Crystal	Symmetry	Method	Remark	Result
VWS₈	#1	r2SCAN+D4	-	site magnetic moment (max.) 0.64 Bohr magnetons; magnetization 0.00 T; lowest energy among non-FM spin configurations, referenced to FM -18 meV per magnetic atom
Cr₃O₈	#147	r2SCAN+U	the magnetic order is undecided	site magnetic moment (max.) 1.68 Bohr magnetons; magnetization 0.15 T; lowest energy among non-FM spin configurations, referenced to FM 0.0 meV per magnetic atom
Ti₂Ni₃Bi₃	#63	r2SCAN+rVV10	-	site magnetic moment (max.) 1.20 Bohr magnetons; magnetization 0.04 T; absolute spin polarisation at the Fermi level 8 %; lowest energy among non-FM spin configurations, referenced to FM 4 meV per magnetic atom
Fe2GaIrO6	Ibca	r2SCAN+U	-	site magnetic moment (max.) 3.92 Bohr magnetons; magnetization 0.00 T; lowest energy among non-FM spin configurations, referenced to FM -77.8 meV per magnetic atom
SrNbWTe₅	#125	r²SCAN	the magnetic order is undecided	site magnetic moment (max.) 0.25 Bohr magnetons; magnetization 0.01 T; absolute spin polarisation at the Fermi level 4 %; lowest energy among non-FM spin configurations, referenced to FM 0.0 meV per magnetic atom
LiTlRhMo₂O₃(PO₄)₃	#11	r2SCAN+U	-	site magnetic moment (max.) 0.44 Bohr magnetons; magnetization 0.00 T; lowest energy among non-FM spin configurations, referenced to FM -61 meV per magnetic atom
Y2Ge	Cmcm	r²SCAN	the magnetic order is undecided	site magnetic moment (max.) 0.51 Bohr magnetons; magnetization 0.01 T; absolute spin polarisation at the Fermi level 14 %
FeNi₂Bi	#51	r2SCAN+rVV10	-	site magnetic moment (max.) 3.16 Bohr magnetons; absolute spin polarisation at the Fermi level 38 %